Computed values

polar o-phase (Pca21) Hf₀.₅Zr₀.₅O₂ (110) film with 8 layers of metal ions and vacuum on both sides, c as the polar axis, Hf and Zr alternating plane by plane, 1 O removed from each face of the 37 Å² slab cell with 2 F added for each one
functional: one-shot HSE06 on r2SCAN+rVV10 orbitals and geometries
remark: not checked against measurements; the k-mesh can miss a band edge
bulk-referenced electron affinity (average of the two surfaces): 3.24 eV